[r²SCAN+U] triclinic Cs2Co2O5 (P1, #1): ρ_calc = 4.04 g cm⁻³, signed distance to the hull of all other phases (positive above) = 107 meV/atom